DFT results

| formula | symmetry | system | theory | remark | result |
|---|---|---|---|---|---|
| NbTa2W8 | C2/m | - | PET-MAD-S 1.6 (machine-learned potential) | - | bulk modulus B 206 GPa |
| NbPtAg3Pd | Pm | Amm2 order | LDA | - | mean density of states in a window of roughly ±0.4 eV centred on E_F 0.582 states/eV per atom |
| Al8P7As | Fmm2 | - | MACE-MPA-0+D3(BJ) (machine-learned potential) | - | polycrystalline shear modulus in the Voigt-Reuss-Hill approximation 43.09 GPa; aggregate Young's modulus Y (VRH) 113.2 GPa; Poisson's ratio from the Hill-averaged bulk and shear moduli 0.314; Vickers hardness predicted by an empirical model 6.506 GPa; longitudinal sound velocity v_l (polycrystalline) 7.851 km/s; shear sound speed (polycrystalline) 4.087 km/s |
| VRu7 | P-6m2 | - | PBEsol | without LO-TO splitting | maximum zone-center phonon frequency (no LO-TO splitting) 244 cm-1 |
| NbS2 | R-3m | under biaxial strain of -1.2% in the (0001) plane | GFN1-xTB (tight binding) | - | volume 15.7 A^3/atom |
| TiSOCl6 | P-1 | pressurized to 2 GPa | r²SCAN+D3(BJ) | - | reciprocal of the direction-averaged inverse hole effective mass 2.267 m_0 |
| AgBr4 | C2/m | - | LAK | doubtful | mean density of states in a window of roughly ±0.2 eV centred on E_F 0.470 states/eV per atom |
| CoNiFe6 | Cmmm | - | PBEsol | - | mean density of states in a window of roughly ±0.2 eV centred on E_F 1.005 states/eV per atom; spin polarization near the Fermi level -5.13 %; maximum site-projected spin moment 2.445 μB |
| BaLuCuS2Se | Cmcm | in the unit cell of BaLaCuS2Se | vdW-DF2 | - | reciprocal of the direction-averaged inverse hole effective mass 0.657 m_0 |
| Ru3Sn4 | R-3m | - | SevenNet-l3i5 (machine-learned potential) | - | formation enthalpy -0.09 eV atom⁻¹ |
| WPt5 | P4/mmm | pressurized to 4 GPa | LDA | - | mean density of states in a window of roughly ±0.2 eV centred on E_F 1.197 states/eV per atom |
| V5WFe4 | P4/mmm | - | r²SCAN | doubtful; without LO-TO splitting | maximum zone-center phonon frequency (no LO-TO splitting) 312 cm-1 |